Computed values

We ran HSE06 ΔSCF on r2SCAN+rVV10 geometries on a Zr atom (bonded to 4 N, and to 2 O of the surface) of intact adsorbed Zr(NMe2)4 on clean m-ZrO2(-111) (adsorption density 0.75 nm⁻²) (remark: its lab check passed, but had no case like this; its calibration, in a metal, may not carry over; at best metastable, as a reacted form is lower; less sure for a transition metal in a compound) and found that its core-level Zr 3d5/2 binding energy (from the vacuum level of the adsorbate-free surface, calibrated to one measured line) is 185.63 eV.